Simulation summary

## a free-standing (-111) film of 6 cation layers cut from monoclinic (P21/c) HfO2, bare, doped with 2 Dy for Hf and 1 O vacancy per 44 Å² cell, dopants in the outermost cation layer
LDA on r2SCAN+rVV10 geometries results
remark: the same calculation in r2SCAN+rVV10 missed its lab check
segregation energy from the film's middle (negative if favorable): -1.131 eV per Dy